First-principles data

[SevenNet-0 (machine-learned potential)] Sn4AuGd2 in P-4m2: ΔH_f = -0.59 eV/atom
[MACE-MPA-0 (machine-learned potential)] Hg3SeTe2 in I-4m2: ΔH_f = -0.19 eV/atom
[DFT (PBE)] Pt2Co3W5 in P4/mmm: ΔH_f = -0.05 eV/atom
[DFT (PBEsol)] TiO2 in P3121: ΔH_f = -3.03 eV/atom; vs measured: TiO2 (rutile, P42/mnm): formation enthalpy -945 kJ/mol (298.15 K)
[PBE+D3(BJ)] ordered Ge0.2Si0.8C in I-4m2 (remark: doubtful: it includes the strain energy of another functional's geometry): ΔH_f = -0.21 eV/atom
[DFT (r2SCAN)] Au2NiSn in Fm-3m: ΔH_f = 0.11 eV/atom
[DFT (PBEsol)] NbWTe4, sheet: ΔH_f = -0.24 eV/atom
[vdW-DF-cx] SnVSe4, two-dimensional (2D) nanosheet (remark: doubtful: it includes the strain energy of another functional's geometry): ΔH_f = -0.39 eV/atom
[optB86b-vdW] InB2Sb3 in P-6m2 (remark: doubtful: it includes the strain energy of another functional's geometry): ΔH_f = 0.59 eV/atom
[DFT (r2SCAN)] YHF2 in P4/mmm (remark: doubtful: it includes the strain energy of another functional's geometry): ΔH_f = -3.05 eV/atom
[DFT (r2SCAN)] Sn2Au3Pd3 in R-3m: ΔH_f = -0.24 eV/atom
[DFT (PBEsol)] Al3ScC3 in P63/mmc: ΔH_f = -0.39 eV/atom